Simulation summary

Q: What does HSE06 ΔSCF on r2SCAN+rVV10 geometries give for a C atom (in C12H34N4Zr; bonded to 3 H and C; 5.1 Å above the adsorbate-free surface's top heavy atom) of reacted Zr(NEtMe)4 (turned into C12H34N4Zr (with H2 from the slab, on O)) on SiO2 (amorphous, 4.1 surface OH per nm²) (surface concentration Γ = 0.69 nm⁻²) (remark: its lab check passed, but had no case like this; one small patch, and a learned potential made the glass; the surface is metastable, as it has a lower form; other products may be lower)?
A: The C 1s XPS peak position on a binding-energy scale zeroed at the adsorbate-free surface's vacuum level and calibrated with one measured line is 291.42 eV.

Q: What does PBEsol ΔSCF on r2SCAN+rVV10 geometries give for a C atom (in C8H10ORu; bonded to O and Ru, and to 2 Ru of the surface) of reacted RuCpEt(CO)2 (split into C8H10ORu (on Ru) and CO (on Ru)) on clean Ru(0001) surface (surface concentration Γ = 0.99 nm⁻²) (remark: its lab check passed, but had no case like this; other products may be lower)?
A: The C 1s binding energy (referenced to the Fermi level, calibrated to one measured line) is 285.72 eV.

Q: What does PBEsol ΔSCF on r2SCAN+rVV10 geometries give for a C atom (bonded to H, C and S, and to Si of the surface; one of 2 alike) of intact adsorbed thiophene on bare CoSi2(111), ending in a Si-Co-Si trilayer (coverage 0.91 per nm²) (remark: its lab check passed, but had no case like this)?
A: The C 1s binding energy (referenced to the Fermi level, calibrated to one measured line) is 284.64 eV.

Q: What does HSE06 ΔSCF on r2SCAN+rVV10 geometries give for a C atom (bonded to O and 2 C; one of 2 alike) of intact adsorbed acetylacetone (enol) on amorphous Al2O3 with 7.2 OH per nm² (coverage 0.90 per nm²) (remark: one small patch, and a learned potential made the glass; the surface is metastable, as it has a lower form; less sure, as electrons probably drifted into a level that the hole pulls down)?
A: The C 1s XPS peak position on a binding-energy scale zeroed at the adsorbate-free surface's vacuum level and calibrated with one measured line is 293.35 eV.

Task: estimate the RPBE ΔSCF on r2SCAN+rVV10 geometries result for a C atom (in C2H5; bonded to 3 H and C) of reacted ZnEt2 (split into C2H5Zn (on Mo) and C2H5 (on Mo)) on Mo(110)-(2×1)-O (θ = 1/2, 3-fold hollow sites) (surface concentration Γ = 0.89 nm⁻²) (remark: its lab check passed, but had no case like this; other products may be lower).
Answer: C 1s binding energy (referenced to the Fermi level, calibrated to one measured line) 284.15 eV

Task: estimate the r2SCAN ΔSCF on r2SCAN+rVV10 geometries result for a C atom (bonded to 3 H and N; one of 2 alike) of intact adsorbed SiMe3(NMe2) on bare TiN(100) (coverage 0.86 per nm²) (remark: its lab check passed, but had no case like this; the hole is probably overscreened in this small cell).
Answer: C 1s binding energy (referenced to the Fermi level, calibrated to one measured line) 287.10 eV

Q: What does r2SCAN ΔSCF on r2SCAN+rVV10 geometries give for a C atom (in C8H13HfO; bonded to 3 H and Hf, and to Hf of the surface) of the adsorbed product of the step O-H* + Hf(MeCp)2Me(OMe) → O-Hf(MeCp)Me(OMe)* + MeCpH on hydroxylated m-HfO2(-111) slab with 2.3 singly coordinated and 2.3 bridge-bonded OH groups per nm² of surface (surface concentration Γ = 0.76 nm⁻²) (remark: its lab check passed, but had no case like this; the product may have lower forms)?
A: The C 1s XPS peak position on a binding-energy scale zeroed at the adsorbate-free surface's vacuum level and calibrated with one measured line is 288.36 eV.

Q: What does PBEsol ΔSCF on r2SCAN+rVV10 geometries give for a C atom (in C5H3F6O2; bonded to H, O and 2 C) of reacted hexafluoroacetylacetone (enol) (turned into C5H3F6O2 (with H from the slab, on Si)) on Si(111) slab with every first-layer Si singly terminated by H (surface concentration Γ = 0.87 nm⁻²) (remark: its lab check passed, but had no case like this; other products may be lower)?
A: The C 1s XPS peak position on a binding-energy scale zeroed at the adsorbate-free surface's vacuum level and calibrated with one measured line is 291.86 eV.

Task: estimate the r2SCAN ΔSCF on r2SCAN+rVV10 geometries result for a C atom (in C5H5Mg; bonded to H, 2 C and Mg; one of 5 alike) of the adsorbed product of the step O-H* + MgCp2 → O-Mg(C5H5)* + CpH on MgO(111) after surface hydroxylation, with 13.1 OH/nm² in bridging positions (surface concentration Γ = 1.09 nm⁻²) (remark: its lab check passed, but had no case like this; the product may have lower forms).
Answer: C 1s XPS peak position on a binding-energy scale zeroed at the adsorbate-free surface's vacuum level and calibrated with one measured line 287.39 eV

Q: What does r2SCAN ΔSCF on r2SCAN+rVV10 geometries give for a C atom (bonded to 2 H, O and C) of intact adsorbed EtOH on Ir(111) with one fcc-bound O atom per four top-layer Ir atoms (2×2 periodicity) (surface concentration Γ = 0.98 nm⁻²)?
A: The C 1s binding energy (referenced to the Fermi level, calibrated to one measured line) is 286.03 eV.